Simulation summary

## gaseous AsCl2Br, name: bromodichloroarsine
PBE0-D3(BJ)//ωB97X-D3(BJ) results
remark: not checked against measurements
AIE: 10.02 eV
EA (vertical): 0.43 eV
electron affinity E(optimized neutral) − E(optimized anion): 1.91 eV
vertical electron detachment energy of the anion: 3.82 eV

## gaseous CH3NHC(CH3)CHCO
ωB97M-V//ωB97X-D3(BJ) results
remark: not checked against measurements
AIE: 5.41 eV

## gaseous BMeEt, name: ethyl(methyl)boron
r2SCAN-D4//ωB97X-D3(BJ) results
AIE: 6.04 eV

## gaseous CHI2, name: diiodomethyl radical
PBE0-D3(BJ)//ωB97X-D3(BJ) results
AIE: 7.82 eV

## gaseous Ge(O)H2, name: dihydridooxogermanium
B2GP-PLYP-D3(BJ)//ωB97X-D3(BJ) results
remark: not checked against measurements; the ion is at best metastable
AIE: 9.92 eV

## gaseous AlFBr, name: bromofluoroaluminium
ωB97M-V//ωB97X-D3(BJ) results
AIE: 7.95 eV

## gaseous HCO, name: formyl radical
PBE0-D3(BJ)//ωB97X-D3(BJ) results
AIE: 8.40 eV

## gaseous allyl, name: allyl radical
ωB97M-V//ωB97X-D3(BJ) results
AIE: 8.01 eV
electron affinity E(optimized neutral) − E(optimized anion): 0.49 eV